(100)-oriented tetragonal MgScZr surface (No. 107), 8.0 Å film / PBEsol / work function Φ: 3.22 eV